initially unpassivated aluminum (111) surface with fluorine adsorbed to an areal density of 7.3 atoms/nm², 0.83 nm² surface cell by RPBE//r2SCAN+rVV10 (remark: a rebuilt layer, which a real surface needn't reach; r2SCAN+rVV10 missed its lab check on level shifts) => vacuum level relative to the Fermi level 4.58 eV, Φ(modified) − Φ(unmodified) 0.56 eV
pseudomorphic Ag/Au(100), 2 ML coverage by r2SCAN+rVV10 => electronic work function (EWF) 4.22 eV, d_min between first-ML atoms and substrate Au 2.89 Å, Bader atomic charge averaged over the first layer 0.14 e, size of the outermost atomic layer's Hirshfeld spin moment, per atom 0.00 Bohr magnetons, surface d-band center vs. E_F, top layer -4.33 eV
Cu (111), bare, full inhibitor layer of acetic acid (bound by AcOH → C2H3O2* + ½ H2), supercell area 1.48 nm², surface density 6.7 molecules per nm² by r2SCAN+rVV10 => electronic work function (eWF) 3.41 eV
orthorhombic RhSi (Pnma), unsupported Ø 0.58 nm nanowire with [010] axial orientation, made, 6 atoms per unit cell, composition Rh3Si3 by RPBE on rescaled r2SCAN geometries (remark: this method missed its lab check on elements' work functions) => workfunction ϕ 4.18 eV
pseudomorphic Re/Ir(111), 2 ML coverage by r2SCAN+rVV10 => electronic work function (EWF) 5.20 eV, d_min between first-ML atoms and substrate Ir 2.71 Å, Bader atomic charge averaged over the first layer 0.31 e, size of the outermost atomic layer's Hirshfeld spin moment, per atom 0.00 Bohr magnetons, surface d-band center vs. E_F, top layer -0.51 eV
an adlayer of atomic F on Al/Ni-terminated NiAl(110), 0.94 nm² cell by rev-vdW-DF2 (remark: the surface itself rearranges; lies above a mixture of thinner and denser layers in rev-vdW-DF2; may be far too high, as forms that rebuild the surface were set aside) => φ (coverage 14.9 nm⁻²) 5.26 eV, q_Bader per adsorbate (average, 14.9 nm⁻²) -0.89 e
(010) surface of NiSi (indexed in Pnma with b as the shortest axis), initially clean, following adsorption of 14.2 hydrogen atoms per nm², 1.13 nm² surface cell by r2SCAN+rVV10 (remark: a rebuilt layer, which a real surface needn't reach; the starting surface has a lower form) => vacuum level relative to the Fermi level 4.86 eV, Φ(modified) − Φ(unmodified) 0.08 eV
initially bare Rh(111), after adsorbing 1.3 H per nm², 0.75 nm² cell by rev-vdW-DF2//r2SCAN+rVV10 (remark: its electronic state is in doubt; r2SCAN+rVV10 missed its lab check on level shifts; r2SCAN+rVV10's magnetism here may be an artefact) => vacuum level relative to the Fermi level 5.46 eV, Φ(modified) − Φ(unmodified) 0.02 eV
pseudomorphic Rh/Fe(100), 2 ML coverage by r2SCAN+rVV10 => electronic work function (EWF) 4.80 eV, d_min between first-ML atoms and substrate Fe 2.56 Å, Bader atomic charge averaged over the first layer -0.32 e, size of the outermost atomic layer's Hirshfeld spin moment, per atom 1.45 Bohr magnetons, surface d-band center vs. E_F, top layer -1.73 eV
(100) facet of CoSi, Co/Si-terminated, with adsorbed CH2CHCH2, surface cell area 1.17 nm² by rev-vdW-DF2 (remark: a forced packing, past saturation) => φ (coverage 7.7 nm⁻²) 4.35 eV, q_Bader per adsorbate (average, 7.7 nm⁻²) -0.45 e
adlayer of WCp on W(110), surface cell area 1.78 nm² by rev-vdW-DF2 (remark: lies above a mixture of thinner and denser layers in rev-vdW-DF2) => φ (coverage 1.1 nm⁻²) 4.12 eV, q_Bader per adsorbate (average, 1.1 nm⁻²) -0.38 e
pseudomorphic Cu on bare θ-TaN(0001), ending in Ta, 1 monolayer by r2SCAN+rVV10 (remark: the slab's magnetism may be an artefact) => electronic work function (EWF) 4.30 eV, d_min between first-ML atoms and substrate Ta 2.65 Å, Bader atomic charge averaged over the first layer -0.35 e, size of the outermost atomic layer's Hirshfeld spin moment, per atom 0.03 Bohr magnetons, surface d-band center vs. E_F, top layer -2.81 eV
Ni(111) slab with a CO adsorbate layer, surface cell area 0.85 nm² by rev-vdW-DF2 (remark: lies above a mixture of thinner and denser layers in rev-vdW-DF2) => φ (coverage 10.6 nm⁻²) 7.11 eV, q_Bader per adsorbate (average, 10.6 nm⁻²) -0.28 e
CoAl (Pm-3m), free-standing 0.8 nm thick (110) film, 4 atomic layers, with 8.9 F atoms/nm² adsorbed in an ordered layer on the top face by RPBE on rescaled PBEsol geometries (remark: this method missed its lab check on elements' work functions) => (Φ_top + Φ_bottom)/2 4.87 eV
Mo(110) + adatom, 1.75 nm² surface cell by r2SCAN+rVV10 => vacuum level relative to the Fermi level 4.55 eV
Ir(111) slab with a NO adsorbate layer, surface cell area 1.03 nm² by rev-vdW-DF2 => φ (coverage 7.8 nm⁻²) 5.64 eV, q_Bader per adsorbate (average, 7.8 nm⁻²) -0.37 e, φ (coverage 9.7 nm⁻²) 5.86 eV, q_Bader per adsorbate (average, 9.7 nm⁻²) -0.38 e, φ (coverage 11.6 nm⁻²) 6.08 eV, q_Bader per adsorbate (average, 11.6 nm⁻²) -0.39 e
orthorhombic TiSi (Pnma), unsupported 0.5-nm-thick nanosheet with (001) faces, made, 8 atomic layers thick, both Si/Ti surface layers 1.13 Å above the subsurface Si/Ti layer as cut by r2SCAN meta-GGA (remark: this method missed its lab check on elements' work functions) => workfunction ϕ 4.09 eV
single Sb atom on free-standing graphene with a six-atom vacancy (one ring removed) whose 6 edge atoms are substituted by O, adsorption site, 66-atom periodic sheet by r2SCAN+rVV10 => work function on the side with the atom 4.18 eV
Br-adatom-covered hexagonal MoSi2(10-11) (Si-terminated), surface cell area 1.07 nm² by rev-vdW-DF2 (remark: the surface itself rearranges; may be far too high, as forms that rebuild the surface were set aside) => φ (coverage 11.2 nm⁻²) 5.25 eV, q_Bader per adsorbate (average, 11.2 nm⁻²) -0.53 e
one Mg atom on unsupported perfect graphene, adsorption site, 72-atom periodic sheet by r2SCAN+rVV10 => work function on the side with the atom 4.33 eV
an adlayer of NH3 on Si-terminated C49-TiSi2(021) (axes a < c < b), 1.36 nm² cell by rev-vdW-DF2 (remark: at best metastable in rev-vdW-DF2) => φ (coverage 5.2 nm⁻²) 2.33 eV, q_Bader per adsorbate (average, 5.2 nm⁻²) -0.09 e
cubic AlRu (Pm-3m), unsupported 0.63-nm-thick nanosheet with (110) faces, made, slab of 3 atomic layers, ordered Cl adlayer (7.9 atoms/nm²) on the top surface by r2SCAN meta-GGA (remark: this method missed its lab check on elements' work functions; magnetic here, unlike the bulk, perhaps spuriously) => (Φ_top + Φ_bottom)/2 4.74 eV
pseudomorphic Al/V(100), 3 ML coverage by r2SCAN+rVV10 (remark: the slab's magnetism may be an artefact) => electronic work function (EWF) 4.20 eV, d_min between first-ML atoms and substrate V 2.60 Å, Bader atomic charge averaged over the first layer -0.06 e, size of the outermost atomic layer's Hirshfeld spin moment, per atom 0.00 Bohr magnetons
coherent epitaxial Mo layer on the clean TiN(111) surface with Ti as the outermost substrate layer, 2 ML coverage by r2SCAN+rVV10 (remark: the slab's magnetism may be an artefact) => electronic work function (EWF) 4.27 eV, d_min between first-ML atoms and substrate Ti 2.74 Å, Bader atomic charge averaged over the first layer -0.40 e, size of the outermost atomic layer's Hirshfeld spin moment, per atom 0.00 Bohr magnetons, surface d-band center vs. E_F, top layer -0.14 eV
cubic ScAl3 (Pm-3m), unsupported 1.89-nm-thick nanosheet with (111) faces, made, slab of 8 atomic layers, ordered F adlayer (3.5 atoms/nm²) on the top surface by PBEsol on rescaled r2SCAN geometries (remark: this method missed its lab check on elements' work functions) => (Φ_top + Φ_bottom)/2 4.36 eV
N adlayer on the Ru(10-11) surface, surface cell area 0.93 nm² by rev-vdW-DF2 => φ (coverage 1.1 nm⁻²) 5.24 eV, q_Bader per adsorbate (average, 1.1 nm⁻²) -0.94 e, φ (coverage 4.3 nm⁻²) 5.50 eV, q_Bader per adsorbate (average, 4.3 nm⁻²) -0.91 e, φ (coverage 7.6 nm⁻²) 5.88 eV, q_Bader per adsorbate (average, 7.6 nm⁻²) -0.86 e
coherent epitaxial Ru layer on the clean TiN(111) surface with Ti as the outermost substrate layer, θ = 1 ML by r2SCAN+rVV10 (remark: the slab's magnetism may be an artefact) => electronic work function (EWF) 4.31 eV, d_min between first-ML atoms and substrate Ti 2.49 Å, Bader atomic charge averaged over the first layer -0.76 e, size of the outermost atomic layer's Hirshfeld spin moment, per atom 0.00 Bohr magnetons, surface d-band center vs. E_F, top layer -0.96 eV
initially unpassivated platinum (111) surface with bromine adsorbed to an areal density of 3.7 atoms/nm², 0.80 nm² surface cell by r2SCAN+rVV10 (remark: r2SCAN+rVV10's magnetism here may be an artefact; this method missed its lab check on level shifts) => vacuum level relative to the Fermi level 5.06 eV, Φ(modified) − Φ(unmodified) -0.73 eV
F-adsorbed IrSi(011) (Si termination, axis order b < a < c), surface cell area 1.57 nm² by rev-vdW-DF2 (remark: the surface itself rearranges; may be far too high, as forms that rebuild the surface were set aside) => φ (coverage 7.6 nm⁻²) 6.93 eV, q_Bader per adsorbate (average, 7.6 nm⁻²) -0.84 e
PF3/Mo5Si3(110) adlayer system with Si termination, surface cell area 1.01 nm² by rev-vdW-DF2 => φ (coverage 4.0 nm⁻²) 5.47 eV, q_Bader per adsorbate (average, 4.0 nm⁻²) -0.23 e
pseudomorphic W/TiC(100) with a clean substrate surface, θ = 1 ML by r2SCAN+rVV10 => electronic work function (EWF) 4.48 eV, d_min between first-ML atoms and substrate C 1.96 Å, Bader atomic charge averaged over the first layer 0.16 e, size of the outermost atomic layer's Hirshfeld spin moment, per atom 0.00 Bohr magnetons, surface d-band center vs. E_F, top layer 0.20 eV
an adlayer of atomic C on Si/Ti-terminated Ti5Si3(0001), 1.44 nm² cell by rev-vdW-DF2 (remark: the surface itself rearranges; a forced packing, past saturation) => φ (coverage 16.0 nm⁻²) 5.13 eV, q_Bader per adsorbate (average, 16.0 nm⁻²) -2.04 e